Simulation summary

crystal & case & functional & remark & result \\
\hline
Na$_2$Si$_2$O$_5$ glass & reaction Na-O + NH3 → Na-NH2 + H-O of one molecule with one Na-O bond, for cleavage of one typical Na–O bond of length 2.24 Å, Na center bound to 5 O, departing O bound to 1 Si and 3 Na, angles at O of 86°, 116° and 120° to the bond & r2SCAN+rVV10 & this method missed its lab check on reaction energies; a learned potential made the glass; other bonds change too; the search is unsure in glasses with a metal; the attacked bond doesn't fully break; includes a lasting rearrangement of the glass & reaction Gibbs energy at 25 °C and 1 bar partial pressure of each gas 1.72 eV; reaction Gibbs energy at 400 °C and 1 bar partial pressure of each gas 2.34 eV; reaction Gibbs energy at 900 °C and 1 bar partial pressure of each gas 3.12 eV \\
amorphous MgSiO3 & reaction Mg-O + H2 → Mg-H + H-O of one molecule with one Mg-O bond, at one 2.01 Å bond picked for a low transition state, with the attacked Mg bonded to 4 O, and the leaving O to 1 Si and 3 Mg at angles of 88°, 91° and 122° to the bond & r2SCAN+rVV10 & this method missed its lab check on reaction energies; a learned potential made the glass; other bonds change too; the search is unsure in glasses with a metal; includes a lasting rearrangement of the glass & reaction Gibbs energy at 25 °C and 1 bar partial pressure of each gas 1.66 eV \\
hydrogenated amorphous silicon carbonitride (SiCN:H) with 21% H (modelled as Si46N32C26H28) & reaction Si-H + H2 → Si-H + H2 of one molecule with one Si-H bond, at one 1.49 Å bond picked for a low transition state, with the attacked Si bonded to 1 H, 1 N and 2 C, and the leaving H to 1 Si & r2SCAN+rVV10 & this method missed its lab check on reaction energies; the glass is a bond-switching model; this glass's gap and easiest reactions may be those of defects; an exchange, so it measures only a rearrangement of the glass & free energy change of the reaction at 25 °C with the by-product evolved as gas and every gaseous species at 1 bar 0.00 eV; free energy change of the reaction at 400 °C with the by-product evolved as gas and every gaseous species at 1 bar 0.00 eV; free energy change of the reaction at 900 °C with the by-product evolved as gas and every gaseous species at 1 bar 0.00 eV \\
Si$_{32}$P$_4$O$_{74}$ model of phosphosilicate glass with one phosphorus atom per eight silicon atoms & reaction P-O + CH3OH → P-OCH3 + H-O of one molecule with one P-O bond, at a representative 1.56 Å P–O bond, attacked P coordinated by 4 O, leaving O by 1 P and 1 Si, P–O–Si angle 144° & r2SCAN+rVV10 & this method missed its lab check on reaction energies; the glass is a bond-switching model & reaction Gibbs energy at 25 °C and 1 bar partial pressure of each gas 0.49 eV; reaction Gibbs energy at 400 °C and 1 bar partial pressure of each gas 1.18 eV; reaction Gibbs energy at 900 °C and 1 bar partial pressure of each gas 2.06 eV \\
Al$_3$O$_3$N glass & reaction Al-N + H2 → Al-H + H-N of one molecule with one Al-N bond, one site selected for low TS energy, d(Al–N) = 2.04 Å, attacked Al with 1 O and 3 N neighbors, leaving N with 4 Al, ∠Al–N–Al = 107°, 110°, 112° from the attacked bond & r2SCAN+rVV10 & this method missed its lab check on reaction energies; a learned potential made the glass; the search is unsure in glasses with a metal & reaction Gibbs energy at 25 °C and 1 bar partial pressure of each gas 0.91 eV; reaction Gibbs energy at 400 °C and 1 bar partial pressure of each gas 1.43 eV; reaction Gibbs energy at 900 °C and 1 bar partial pressure of each gas 2.14 eV \\
Y$_2$Si$_2$O$_7$ glass & reaction Y-O + NH3 → Y-NH2 + H-O of one molecule with one Y-O bond, one 2.26 Å site chosen for low transition-state and product energies, attacked Y having 8 O nearest neighbours, leaving O having 1 Si and 2 Y, at angles of 98° and 141° to the bond & r2SCAN+rVV10 & this method missed its lab check on reaction energies; a learned potential made the glass; other bonds change too; the search is unsure in glasses with a metal; the attacked bond doesn't fully break & reaction Gibbs energy at 25 °C and 1 bar partial pressure of each gas -0.04 eV; reaction Gibbs energy at 400 °C and 1 bar partial pressure of each gas 0.60 eV; reaction Gibbs energy at 900 °C and 1 bar partial pressure of each gas 1.41 eV \\
La$_2$O$_3$ glass & reaction La-O + HCl → La-Cl + H-O of one molecule with one La-O bond, single reaction site picked for a low TS: breaking bond 2.33 Å, first shell of attacked La 5 O, first shell of leaving O 3 La, angles to the bond at leaving atom 104° and 141° & r2SCAN+rVV10 & this method missed its lab check on reaction energies; a learned potential made the glass; other bonds change too; the search is unsure in glasses with a metal; the molecule falls apart with no barrier; the attacked bond doesn't fully break & reaction Gibbs energy at 25 °C and 1 bar partial pressure of each gas -2.31 eV; reaction Gibbs energy at 400 °C and 1 bar partial pressure of each gas -1.71 eV; reaction Gibbs energy at 900 °C and 1 bar partial pressure of each gas -0.95 eV \\
LaAlO$_3$ glass & reaction Al-O + H2S → Al-SH + H-O of one molecule with one Al-O bond, at one 1.73 Å bond between the attacked Al (bonded to 4 O) and the leaving O (bonded to 2 Al and 1 La, at 114° and 138° to the bond), selected for its low transition state & r2SCAN+rVV10 & this method missed its lab check on reaction energies; a learned potential made the glass; other bonds change too; the search is unsure in glasses with a metal; the attacked bond doesn't fully break; includes a lasting rearrangement of the glass & reaction Gibbs energy at 25 °C and 1 bar partial pressure of each gas 0.83 eV; reaction Gibbs energy at 400 °C and 1 bar partial pressure of each gas 1.48 eV; reaction Gibbs energy at 900 °C and 1 bar partial pressure of each gas 2.29 eV \\